Computed values

RhAg8 (I4/mmm, #139)
functional: SG4
density of electronic states g(E) within roughly 0.4 eV on either side of the Fermi level: 0.496 states/eV per atom

Ge3Sn4Si (I-42m)
functional: r2SCAN
volume per atom: 28 Å^3/atom

Hf4SeS (P-6m2, #187)
functional: HSE06
density of electronic states g(E) within roughly 0.4 eV on either side of the Fermi level: 0.372 states/eV per atom

MgZn4S4Te (R3m, #160)
functional: PET-MAD-S 1.6 (machine-learned potential)
lowest Γ-point phonon frequency excluding acoustic modes (imaginary reported as negative): 37.07 cm⁻¹

ScZr4Zn5 (P4/mmm)
functional: r2SCAN
a: 3.313 angstrom
c-axis length: 16.72 angstrom

Sr2SiO4 (strontium orthosilicate) (Fddd, #70)
functional: r2SCAN
formation energy per atom: -3.3 eV atom⁻¹
experiment: Sr2SiO4 (phase not stated): formation enthalpy -549.99 kcal/mol (298 K)

CaScSe2 (R-3m), (10-10) surface, 5.7 Å film
functional: r2SCAN
work function Φ: 3.4 eV

Ca6Cu2N4SO (I4/mmm, #139)
functional: HSE06
remark: doubtful: it includes the strain energy of another functional's geometry
energy relative to the composition-weighted average of Ca3CuN2O and Ca3CuN2S in their P4/mmm forms: 39.47 meV/atom

θ-MnN (I4/mmm), In substituting for Mn, 1 in 16
functional: r2SCAN
density of electronic states g(E) within roughly 0.4 eV on either side of the Fermi level: 0.290 states/eV per atom
DOS spin polarization near EF: 1.51 %
net spin magnetic moment per cell: 4.144 μ_B
maximum spin magnetic moment on a single atom: 3.582 μ_B

Mo2Si3C5 (Imm2, #44), (010) face, 22.9 Å thin film
functional: r2SCAN
density of electronic states g(E) within roughly 0.2 eV on either side of the Fermi level: 0.444 states/eV per atom

Zr6C2N (P42/mnm), (101) surface, 9.5 Å film
functional: PET-OMAD-S (machine-learned potential)
surface energy: 2.3 J/m²

Au2GaSn2 (Cmc2_1, #36)
functional: r2SCAN+D3(BJ)
density of electronic states g(E) within roughly 0.4 eV on either side of the Fermi level: 0.265 states/eV per atom